Simulation summary

GeAsSe (Pnna) / r2SCAN+rVV10 / ε(0): 11
NbLiS₂ (R3m) / r²SCAN / ε(0): 15
NaN3 (C2/m) / GGA-PBEsol / ε(0): 5 [lab value: NaN3 (R-3m): static permittivity = 6.4]
Ti₃K₅O₆F₅ (P2₁) / r2SCAN+rVV10 / ε(0): 14
Li2Be2O3 (C2/m) / r²SCAN / ε(0): 9
SrNaAs (Pnma) / r2SCAN+rVV10 / ε(0): 15
Mg₂B₂₄C (P4̄n2) / r²SCAN / ε(0): 10
K2AgSb (Cmcm) / r2SCAN+rVV10 / ε(0): 10
Ag₂K₃Cl₅ (Imm2) / r2SCAN+rVV10 / ε(0): 7
Mo₃O₉·H₂O (P1) / r²SCAN / ε(0): 20
ZnInGaO4 (R3m) / r2SCAN+rVV10 / ε(0): 10
BiAsO₄ (I4₁/amd) / r²SCAN / ε(0): 27